Calculated properties

SiO2 on 4H-SiC(1-100), interstitial H (charge +1; 2.9 Å into the 4H-SiC from the interface; nearest its centre are H at 0.0 Å, C at 1.1 Å and Si at 1.7 Å) in a stack by PBEsol on HSE06 geometries (remark: atoms' shifts narrowly missed their lab check; one small model of the interface) => initial-state C 1s XPS shift produced by the defect at a single atomic site 3.1 Å from its center 0.50 eV, initial-state Si 2p XPS shift produced by the defect at a single atomic site 3.2 Å from its center 0.58 eV, initial-state C 1s XPS shift produced by the defect at a single atomic site 3.2 Å from its center 0.43 eV